Calculated properties

Q: What does r2SCAN+D3(BJ) give for BeCdSe2 (P-4m2) (+1% biaxial strain in the (001) plane)?
A: The elastic strain energy is 1.046 meV atom⁻¹ and the mean biaxial stress (tension positive) is 0.782 GPa.